Calculated properties

We ran transition-state theory on r²SCAN+rVV10 on the reaction O-H* + Hf(MeCp)2Me(OMe) → O-Hf(MeCp)2(OMe)* + CH4 (Hf(MeCp)2Me(OMe) = methoxo(methyl)bis(methylcyclopentadienyl)hafnium) at a full inhibitor layer of butanethiol (bound by BuSH + OH* → C4H9S* + H2O; 3.3 per nm²) on amorphous HfO2 with 6.7 OH/nm² (10 Pa gas pressure, 1.19 nm² cell) (remark: not checked against measurements; a surface atom is drawn up, over an unknown barrier; an unconfirmed saddle; one patch of a glass that a learned potential made; with estimated vibrations) and found that its log10 of the prefactor of the reaction from the adsorbed state in s⁻¹ at 250 °C is 10.1 and its lg(k/s⁻¹) for the reaction starting from the adsorbed state, 250 °C is -15.2.

We ran transition-state theory on r²SCAN+rVV10 on the reaction Mo(CO)6 → MoC6O6(CH3)* (in which the surface's Si-C bond parts, with what it took from the surface in brackets) on noncrystalline SiO2 with a surface Si-CH3 concentration of 4.1 per nm² (10 Pa gas pressure, 1.45 nm² cell) (remark: this method missed its lab check on sticking probabilities; may include the release of crowding strain; one patch of a glass that a learned potential made; the slab may have a lower form; with estimated vibrations) and found that its log10 of the prefactor of the reaction from the adsorbed state in s⁻¹ at 250 °C is 13.7 and its lg(k/s⁻¹) for the reaction starting from the adsorbed state, 250 °C is -20.1.

We ran transition-state theory on r²SCAN+rVV10 on the reaction N-H* + Ru(EtCp)2 → N-Ru(EtCp)* + EtCpH (Ru(EtCp)2 = bis(ethylcyclopentadienyl)ruthenium) at a full inhibitor layer of butyltrihydroxysilane (bound by Si(nBu)(OH)3 + NH2* → SiC4H11O3* + NH3; 3.4 per nm²), less one molecule per cell, on amorphous Si3N4 with surface densities of 4.3 NH2 and 4.3 NH per nm² (10 Pa gas pressure, 1.16 nm² cell) (remark: not checked against measurements; an unconfirmed saddle; its edge-sharing tetrahedra may be unusually reactive; one patch of a glass that a learned potential made; the reference layer relaxed to a lower form; the slab has a lower form; with estimated vibrations) and found that its log10 of the prefactor of the reaction from the adsorbed state in s⁻¹ at 250 °C is 12.9 and its lg(k/s⁻¹) for the reaction starting from the adsorbed state, 250 °C is -20.4.

When the reaction MoCl5 → MoCl5* (between the inhibitors) at a full inhibitor layer of 1-hexyne (bound by BuCCH → C6H9* + ½ H2; 5.6 per nm²) on clean TiN (100) facet (10 Pa gas pressure, 1.78 nm² cell) is calculated with transition-state theory on r²SCAN+rVV10 (remark: not checked against measurements; from a constrained structure, not a true saddle; the adsorbed precursor is ionized, so this holds only at about one per cell; the inhibitors move aside, over an unknown barrier; the top may be a constrained point on the way into the layer; with estimated vibrations), the log10 of the prefactor of the reaction from the adsorbed state in s⁻¹ at 400 °C is 12.2 and the lg(k/s⁻¹) for the reaction starting from the adsorbed state, 400 °C is 5.7.

When the reaction O-H* + MoO2Cl2 → O-MoO2Cl* + HCl at a full inhibitor layer of ethanol (bound by EtOH + OH* → C2H5O* + H2O; 5.4 per nm²) on amorphous Al2O3 with 7.2 OH/nm² (10 Pa gas pressure, 1.11 nm² cell) is calculated with transition-state theory on r²SCAN+rVV10 (remark: not checked against measurements; one patch of a glass that a learned potential made; the slab has a lower form; with estimated vibrations), the log10 of the prefactor of the reaction from the adsorbed state in s⁻¹ at 400 °C is 13.2 and the lg(k/s⁻¹) for the reaction starting from the adsorbed state, 400 °C is 9.3.

We ran transition-state theory on r²SCAN+rVV10 on the reaction HfCp(NMe2)3 → Hf(C5H5)(NMe2)2* + NMe2* (HfCp(NMe2)3 = (cyclopentadienyl)tris(dimethylamido)hafnium) at a full inhibitor layer of 1-hexyne (bound by BuCCH → C6H9* + ½ H2; 6.3 per nm²), less one molecule per cell, on pristine Ru(0001) (10 Pa gas pressure, 1.57 nm² cell) (remark: not checked against measurements; a structure isn't fully relaxed; a surface atom is drawn up, over an unknown barrier; from a constrained structure, not a true saddle; with estimated vibrations) and found that its log10 of the prefactor of the reaction from the adsorbed state in s⁻¹ at 250 °C is 8.4 and its lg(k/s⁻¹) for the reaction starting from the adsorbed state, 250 °C is -56.6.

We ran transition-state theory on r²SCAN+rVV10 on the reaction [O]* + MoCp2H2 → H* + [O]MoH(C5H5)2 (MoCp2H2 = bis(cyclopentadienyl)dihydridomolybdenum) at a full inhibitor layer of acetic acid (bound by AcOH → C2H3O* + O* + ½ H2; 3.9 per nm²), less one molecule per cell, on pristine Mo(110) (10 Pa gas pressure, 1.54 nm² cell) (remark: not checked against measurements; a spectator ligand has slipped on or left its metal; from a constrained structure, not a true saddle; with estimated vibrations) and found that its log10 of the prefactor of the reaction from the adsorbed state in s⁻¹ at 250 °C is 13.1 and its lg(k/s⁻¹) for the reaction starting from the adsorbed state, 250 °C is 9.6.

When the reaction HfCp(NMe2)3 → Hf(C5H5)(NMe2)2* + NMe2* (HfCp(NMe2)3 = (cyclopentadienyl)tris(dimethylamido)hafnium) at a full inhibitor layer of trimethylamine (bound by NMe3 → C3H8N* + ½ H2; 3.4 per nm²), less one molecule per cell, on pristine W(110) (10 Pa gas pressure, 1.48 nm² cell) is calculated with transition-state theory on r²SCAN+rVV10 (remark: not checked against measurements; from a constrained structure, not a true saddle; the inhibitors move aside, over an unknown barrier; with estimated vibrations), the log10 of the prefactor of the reaction from the adsorbed state in s⁻¹ at 250 °C is 8.2 and the lg(k/s⁻¹) for the reaction starting from the adsorbed state, 250 °C is -22.8.

We ran transition-state theory on r²SCAN+rVV10 on the reaction Zr(NMe2)4 → Zr(NMe2)3* + NMe2* (Zr(NMe2)4 = tetrakis(dimethylamido)zirconium) at a full inhibitor layer of butanethiol (bound by BuSH → C4H9S* + ½ H2; 6.1 per nm²), less one molecule per cell, on pristine Cu(111) (10 Pa gas pressure, 1.48 nm² cell) (remark: not checked against measurements; a higher saddle may lie on the way; a surface atom is drawn up, over an unknown barrier; an unconfirmed saddle; with estimated vibrations) and found that its log10 of the prefactor of the reaction from the adsorbed state in s⁻¹ at 250 °C is 9.2 and its lg(k/s⁻¹) for the reaction starting from the adsorbed state, 250 °C is -26.8.